Computed values

crystal	space group	case	method	remark	result
β-Si3N4(0001) with 6.0 NH2 and 6.0 NH per nm²	-	band of the bend of CH bonded to two C and Hf (the 5th highest in wavenumber of 5 such; 5 modes per cell) at the reacting site after the step N-H* + Hf(MeCp)2Me(OMe) → N-Hf(MeCp)2(OMe)* + CH4, 1.5 nm² cell	GGA-PBEsol	not checked against measurements; the product may have lower forms	surface-normal component of the infrared intensity per cell 22 km/mol
HF on bare wurtzite-structured ZnO(10-10)	-	coverage 0.75 per nm², reacted: split into F (on Zn) and H (on O), 1 F-H bond opened	HSE06-D3//r²SCAN+rVV10	not checked against measurements	ΔE_ads, reactive, from the gas phase (exothermic < 0) -1.42 eV
low-density amorphous InGaZnO4 (4.75 g/cm³)	-	In atom (bonded to 6 O; 2.71 Å from the defect) at an O vacancy holding two H (charge +2; as one H on metal and a hydroxyl; the missing O was bonded to 1 In, 1 Ga and 1 Zn; nearest metals Ga at 1.8 Å, In at 2.1 Å, Zn at 2.6 Å, Ga at 3.1 Å and Zn at 3.8 Å)	HSE06 on r²SCAN geometries	such values missed their lab check, which had only other elements; a learned potential made the glass	C_Q (e²qQ/h) of ¹¹⁵In -243 MHz
gas-phase reaction GaMe2(OPh) → GaMe2 + OPh	-	-	PBE0-D3(BJ)	-	r(Ga-O), leaving ligand, reactant geometry 1.815 angstrom; total WMBO to the leaving ligand 0.76; relaxed force constant of the bond that breaks 298 N/m; Σq_Bader over the atoms of the leaving ligand, reactant state -0.71 e; unrelaxed electronic dissociation energy 371 kJ mol⁻¹
initially unpassivated, dimerized silicon (100) in the buckled p(2×2) structure, after adsorbing 3.4 chlorine atoms per nm²	-	lateral cell area of 1.18 nm²	RPBE//r²SCAN+rVV10	r2SCAN+rVV10 missed its lab check on level shifts	change in the vacuum level from the unmodified surface, with potentials aligned deep in the slab 0.46 eV
CH3-terminated amorphous SiO2 (4.1 Si-CH3 nm⁻²)	-	reacted C2H4 (turned into C3H7 (with CH3 from the slab, on Si)), adsorbed at a surface density of 0.69 × 10¹⁴ per cm²	r²SCAN on r²SCAN+rVV10 geometries	one small patch, and a learned potential made the glass; other products may be lower	adsorbate-induced vacuum level shift relative to the adsorbate-free surface -0.03 eV
gaseous GaMe2Br	-	name: bromodimethylgallium	CCSD(T)//ωB97X-D3(BJ)	not checked against measurements	AIE 9.38 eV; electron affinity (adiabatic) 0.53 eV; anion vertical detachment energy 1.56 eV
W	No. 229	vacancy-trapped helium, nearest neighbors of He: 14 W	r²SCAN	-	lowest of the three local vibrational mode energies of He (host atoms fixed) 61 meV; He vibrational energy ħω (middle of three modes, frozen host lattice) 61 meV; highest vibrational mode energy ħω of He (host atoms fixed) 61 meV
VN(001)/P4mm-KNbO3(001)/VN(001) capacitor under short-circuit boundary conditions	-	17 cation planes thick, ending in KO, rock-salt VN strained to fit the film, abrupt single-domain model, polarity named as it started, at the interface that the polarization points away from	r²SCAN+rVV10	not checked against measurements; the film lost most of its polarization as it relaxed	interface distance d from the film's terminal cations to the electrode's first atomic layer 2.66 angstrom; buckling of the first electrode layer 0.80 angstrom; QTAIM charge per unit area on the closer half of the electrode 2.68 e/nm²; average net charge on the film's outermost oxygen atoms from Bader analysis -1.08 e; Δz_max of the film's O beyond its outermost cations 0.50 angstrom
PO2 + H⁻ channel of DEA to gaseous PO2H	-	-	ωB97M-V//ωB97X-D3(BJ)	not checked against measurements	thermodynamic threshold energy at 0 K 2.66 eV
amorphous mixed oxide of indium, gallium and zinc in the atomic proportions 2:1:2	-	O atom (neighbours Ga at 1.81 Å (which has 4 O), In at 2.11 Å (5 O), In at 2.16 Å (5 O); 2.63 Å from the defect) at interstitial H (charge -1; as H on metal; nearest metals In at 1.8 Å, In at 2.0 Å, In at 3.0 Å, Ga at 3.0 Å and Zn at 3.2 Å)	LAK ΔSCF on r²SCAN geometries	not checked against measurements; a learned potential made the glass; usually not the lowest form at this charge; without the cell's charged background, about 0.2 eV higher per unit of positive charge	O 1s XPS binding energy shift vs. the mean over O atoms in the defect-free film -0.06 eV
RuCl2(CO)3* + AlH2* → RuCl(CO)3* + AlH2Cl* on Ru(0001)	-	-	optB88-vdW//rev-vdW-DF2	the same calculation in rev-vdW-DF2 missed its lab check; the barrier may be too low, as DFT didn't follow the whole path	activation energy relative to the separately adsorbed reactants 0.22 eV
free-standing (111) slab of monoclinic (P21/c) HfO2 with 5 cation layers	-	with 2 adsorbed H2O per face in a 49 Å² surface unit cell	r²SCAN on r²SCAN+rVV10 geometries	not checked against measurements; sensitive to the arrangement of H	unsigned vacuum potential jump ΔV_vac between opposite faces 0.00 eV
H2 on Si-terminated tetragonal MoSi2(112) in the presence of preadsorbed oxygen (14.5 × 10¹⁴ atoms/cm²)	-	simulation cell of 1.24 nm² in the surface plane	rev-vdW-DF2	this method missed its lab check on clean surfaces; the surface itself rearranges; the layer has a lower arrangement that the search missed; may include a further rebuilding of the surface	adsorption energy, with more negative values meaning stronger binding -0.09 eV; ΔΔE_ads vs. clean surface (positive = weaker binding) -0.03 eV
SnH2I + H⁻ channel of DEA to gaseous SnH3I	-	-	r²SCAN-D4//ωB97X-D3(BJ)	not checked against measurements	thermodynamic threshold energy at 0 K 2.27 eV
reaction MoCp2Cl2* → Mo(cyclo[CCHCHCHCH])CpCl2* + H* on Mo(110)	-	-	r²SCAN+rVV10//rev-vdW-DF2	the same calculation in rev-vdW-DF2 missed its lab check; it probably has a faster way to split; no saddle, as the path falls straight to the products; further bonds break past the saddle	energy of the highest point on the proposed path relative to the adsorbed reactant 0.00 eV; E_max(proposed path) − E(gas-phase reactant) -3.61 eV
C	Fd-3m	Sb on C's site, neutral, 1 unpaired electron, 1e20 defects/cm³	r²SCAN + T-matrix and Boltzmann transport	this method missed its lab check; leaves out scattering by the defect's spin or reorientation; rough, as its electronic state depends on the k-points; the force constants are rough; sensitive to a small gap between the defect's levels	LTC at 300 K with the defect modelled solely by its mass difference ΔM 524 W/m·K; κ_lat at 300 K with the defect modeled as a pure force-constant perturbation 649 W/m·K
an isolated pair of neutral As and Xe atoms	-	lowest electronic state found, relative to the separate atoms	scalar-relativistic MP2	not checked against measurements	interaction potential at an internuclear distance of 1.4 Å 47.32 eV; interaction potential at an internuclear distance of 1.5 Å 32.89 eV; interaction potential at an internuclear distance of 1.6 Å 22.86 eV; interaction potential at an internuclear distance of 1.8 Å 11.14 eV; interaction potential at an internuclear distance of 2 Å 5.659 eV; interaction potential at an internuclear distance of 2.2 Å 3.188 eV
Si(001)-(2×1) with all other surface sites capped by H	-	reaction BH2* + H* → BH* + H2(g) (elimination from an adsorbed fragment; the group's H leaves with the other site's H) at neighbouring atoms of two dimers in one row (Ge-BH2 and Ge-H), 2.36 nm² slab cell	HSE06-D3(BJ)//r²SCAN+rVV10 with a ωB97M-V cluster correction	not checked against measurements; other bonds change too; the path's product lies well above the lowest; the surface rearranged as it relaxed	reaction energy including product desorption 2.26 eV; energy change of reaction up to the adsorbed products 2.18 eV; desorption energy E_des (gaseous product) 0.08 eV
AlMe2Cl on the clean, unpassivated AlN(10-10) surface	-	molecularly adsorbed at 1.08 per nm²	ωB97M-V//r²SCAN+rVV10	not checked against measurements; counts from the monomer, though the vapour can be largely dimers; at best metastable, as a reacted form is lower in r2SCAN+rVV10	Ead (negative values indicate attraction to the surface) -3.51 eV
amorphous In-Ga-Zn oxide (In:Ga:Zn = 5:1:3)	-	In atom (bonded to 6 O; to 5 O without the defect; 3.57 Å from the defect) at interstitial H (charge -1; as H on metal; nearest metals Zn at 1.7 Å, In at 1.7 Å, Zn at 2.5 Å, In at 3.1 Å and In at 3.3 Å)	r²SCAN	such values missed their lab check, which had only other elements; a learned potential made the glass; usually not the lowest form at this charge	C_Q (e²qQ/h) of ¹¹⁵In -260 MHz; EFG asymmetry parameter η 0.87
wurtzite AlN with Zn on 8.33% of the cation sites and Hf on 8.33% of the cation sites	-	(0001) film at 0% biaxial strain, one quasi-random Al40Zn4Hf4N48 cell	r²SCAN+rVV10	this method missed its lab check	ε∞ perpendicular to c 4.61; high-frequency dielectric constant parallel to the c axis 4.89
adsorbate-free Cu(111)	-	one impact of a neutral 50 eV Ar atom, incident along the normal, on a line that passes 0.71 Å from Cu at the top and 1.90 Å from Cu at the top, slab at 0 K	r²SCAN+rVV10 on r²SCAN geometries	not checked against measurements; one trajectory, not a mean	permanent energy change of the relaxed substrate and any sputtered or scattered species at rest, referenced to the unbombarded substrate and free projectile 1.69 eV
anatase TiO2 with 1 Ba for Ti and 2 Ta for Ti in 16 formula units	-	lowest arrangement found, stress-free, space group P1, the ideal anatase cell's axes a ≤ b	PBEsol on r²SCAN+rVV10 geometries	this method missed its lab check	electronic dielectric constant along a 6.07; optical dielectric constant along the b axis 6.10; high-frequency dielectric constant along c 5.52
WAl5	P6322	(10-11) surface, outer planes as cut: Al/Al/Al/Al at depths of 0.0/0.3/0.6/0.9 Å, number 1 by rising energy of 2 such terminations, which differ deeper down	RPBE//rev-vdW-DF2	not checked against measurements	surface formation energy (at mid-range chemical potentials) 1.37 J m-2
SiO2 on 4H-SiC(11-20)	-	O atom (bonded to 2 Si at 1.63 to 1.64 Å with an angle of 125°; 2.8 Å from the defect's centre; 0.6 Å into the amorphous SiO2 from the interface) at a C dangling bond (backed by three Si) with added F (charge 0; 0.2 Å into the 4H-SiC from the interface) in a stack	HSE06 ΔSCF	atoms' shifts narrowly missed their lab check; one small model of the interface	O 1s BE shift vs. the same atom without the defect -0.20 eV
amorphous In-Ga-Zn oxide (In:Ga:Zn = 1:4:1)	-	Ga atom (bonded to 6 O; 3.69 Å from the defect) at an O vacancy (charge 0; the missing O was bonded to 3 Ga; nearest metals Ga at 1.5 Å, Ga at 1.7 Å, Ga at 2.3 Å, Ga at 3.1 Å and Zn at 3.1 Å)	LAK on r²SCAN geometries	such values missed their lab check; a learned potential made the glass	C_Q (e²qQ/h) of ⁷¹Ga -5.4 MHz
gas-phase reaction Ni(tmeda)Cl2 + SiH2Cl2 → NiH(tmeda)Cl + SiHCl3	-	tmeda: tetramethylethylenediamine	transition-state theory with Eckart tunneling on r²SCAN-D4//ωB97X-D3(BJ)	not checked against measurements	log10 k at 100 °C (high-pressure limit, k in cm³ molecule⁻¹ s⁻¹) -20.1; log10 k at 200 °C (high-pressure limit, k in cm³ molecule⁻¹ s⁻¹) -19.2; log10 k at 300 °C (high-pressure limit, k in cm³ molecule⁻¹ s⁻¹) -18.6; log10 k at 400 °C (high-pressure limit, k in cm³ molecule⁻¹ s⁻¹) -18.2
wurtzite Al0.67Sc0.33N with substitutional Mg (4.17% of cations) and substitutional O (4.17% of anions)	-	fully relaxed, one Al30Sc16Mg2N46O2 SQS, uniform switching through the layered hexagonal (P6_3/mmc) structure	r²SCAN+rVV10	-	half the switched polarization along c 104.1 μC/cm2; average anion displacement during polarization switching, measured against the cations 1.007 angstrom; effective charge per anion over the polarisation reversal path -2.98 e
freestanding (001)-oriented tetragonal ZrO2 (P42/nmc) thin film with a thickness of 6 cation layers	-	indices for (a, b, c) = (3.6, 3.6, 5.2) Å, substitutional NH on O sites, 1 per 26 Å² on each side	PBEsol on r²SCAN+rVV10 geometries	not checked against measurements	surface formation energy (mean of both faces, relative to the crystal and free NH3 and H2O at 0 K) 1.99 J m-2; relative energy (references: monoclinic P21/c bulk, free NH3 and free H2O, 0 K) 614.4 meV per cation; E(parent bulk) − E(monoclinic P21/c bulk) 78.7 meV per cation; formation energy per NH replacing one O of the pristine slab, using NH3 and producing H2O (negative if favorable) 1.031 eV
4H-SiC(0001) passivated with one OH group per surface silicon	-	band of the O-H stretch of weakly hydrogen-bonded OH bonded to Si (one mode per cell) at the reacting site after the step O-H* + SiMe3(NMe2) → O-SiMe3* + HNMe2, lateral cell size 1.0 nm²	GGA-PBEsol	not checked against measurements; an idealized termination; the product may have lower forms	surface-normal component of the infrared intensity per cell 25 km/mol
Co adatom formation via Co(CH3CH(CH3)NCHCNCH(CH3)CH3)* → Co* + CH3CH(CH3)NCHCNCH(CH3)CH3* on the Si-terminated (111) face of CoSi2	-	-	rev-vdW-DF2	this method puts whole depositions too far uphill	reaction energy with each species adsorbed separately 0.25 eV